Calculated properties

Formula	Space group	Case	Method	Remark	Result
orthorhombic Mg1 O3 Sn2	Pmn21	+2% biaxial strain parallel to (001)	HSE	doubtful	refractive index at a wavelength of 589 nm 2.606
orthorhombic Al6 Nb1 Ti1	Cmme	at 8 GPa	r2SCAN-L	doubtful	refractive index at a wavelength of 589 nm 4.424
tetragonal Mo3 Nb5	P4/mmm	at 20 GPa	r²SCAN	doubtful: two programs disagree under PBEsol	refractive index at a wavelength of 589 nm 3.458; 589 nm extinction coefficient 3.949
orthorhombic C1 Ta3	Cmcm	-	GGA-PBEsol	doubtful: two programs disagree under PBEsol	refractive index at a wavelength of 589 nm 3.462; 589 nm extinction coefficient 3.067; 193 nm extinction coefficient 2.574
tetragonal Cd2 S1 Sn2 Te3	P4mm	-	r²SCAN	doubtful: two programs disagree under PBEsol	refractive index at a wavelength of 589 nm 4.237
tetragonal Au1 Cu1 F6 K2	I4/mmm	-	GGA-PBEsol	-	refractive index at a wavelength of 589 nm 0.716; 589 nm extinction coefficient 0.976; refractive index at a wavelength of 193 nm 1.497; 193 nm extinction coefficient 0.316
tetragonal Cu3 Sb1 Sn2	P4/mmm	-	r²SCAN	doubtful	refractive index at a wavelength of 589 nm 1.618
monoclinic Mo7 W5	P2/m	+1% biaxial strain parallel to (001)	r²SCAN	doubtful	refractive index at a wavelength of 589 nm 3.840